Calculated properties

CuInSn2O6 (Pmm2) / DFT (PBEsol) / total magnetic moment per atom: 0.02 μ_B/atom
CoAl (R-3m), -1% biaxial strain in the (0001) plane / LAK / total magnetic moment per atom: 0.74 μ_B/atom
Ni₉PtFe₂ (#123) / DFT (PBEsol) / total magnetic moment per atom: 0.95 μ_B/atom
ZnGdGe (#194) / PBE+U / total magnetic moment per atom: 0.00 μ_B/atom
V₃HfO₈ (#65) / DFT (PBE) / total magnetic moment per atom: 0.25 μ_B/atom
Ti2TaWCo8 (R3m), -1% biaxial strain in the (0001) plane / DFT (PBE) / total magnetic moment per atom: 0.16 μ_B/atom
SbFeO₃ (#160), uniaxial [11̄00] strain of +4.5% / PBE+U / total magnetic moment per atom: 1.00 μ_B/atom
Ni₃Co₂Fe₄Mn (#99) / r2SCAN meta-GGA / total magnetic moment per atom: 2.00 μ_B/atom
CoZnO2 (P3m1), spins alternating (0001) planes / DFT (PBE) / total magnetic moment per atom: 0.00 μ_B/atom
CeRu2Si2 (I4/mmm), -2% biaxial strain in the (100) plane / DFT (PBEsol) / total magnetic moment per atom: 0.00 μ_B/atom
NiAs-type iron(II) oxide, uniaxial [112̄0] strain of +4.5% / HSE06 hybrid DFT / total magnetic moment per atom: 0.00 μ_B/atom
ReVMo₂S₈ (#187) / r2SCAN+rVV10 / total magnetic moment per atom: 0.13 μ_B/atom
huntite-type Fe₃LaB₄O₁₂, -0.75% isotropic strain within the (0001) plane / r2SCAN meta-GGA (remark: not the ground state) / total magnetic moment per atom: 0.75 μ_B/atom
PtCrSe₄ (#10) / r2SCAN meta-GGA / total magnetic moment per atom: 0.44 μ_B/atom
MnScCa₂O₅ (#46) / r2SCAN meta-GGA / total magnetic moment per atom: 0.44 μ_B/atom
La2MnSb4 (P-4m2) / DFT (PBEsol) / total magnetic moment per atom: 0.00 μ_B/atom
La2CoSnO6 (P4/mmm) / DFT (PBEsol) (remark: doubtful) / total magnetic moment per atom: 0.06 μ_B/atom
V₂Te₃ (#163) / r2SCAN meta-GGA / total magnetic moment per atom: 0.81 μ_B/atom
PbEuMg (#62) / PBE+U / total magnetic moment per atom: 0.00 μ_B/atom
potassium chromium disulfide (#166), ferromagnetic configuration / r2SCAN meta-GGA / total magnetic moment per atom: 0.75 μ_B/atom
CoRuNi2Si4 (Pm) / DFT (PBE) / total magnetic moment per atom: 0.03 μ_B/atom
FeMnIn₂O₆ (#187) / DFT (PBEsol) / total magnetic moment per atom: 0.86 μ_B/atom
IrMnCa₃O₆ (#167) / r2SCAN meta-GGA / total magnetic moment per atom: 0.36 μ_B/atom
Ni₆CoMn (#123), under +1.5% shear between [100] and [001] / DFT (PBE) / total magnetic moment per atom: 1.14 μ_B/atom